Simulation summary

Formula  Symmetry  Method  Magnetic moment [Bohr magnetons per atom]
CsCl-type YCd  -  r2SCAN meta-GGA  0.0
HfGe2O6  Pbcn, #60  HSEsol  0.0
MgNiAl4  Cmcm, #63  r2SCAN meta-GGA  0.0
CaYBiSe4  P2/m  HSE06 hybrid DFT  0.0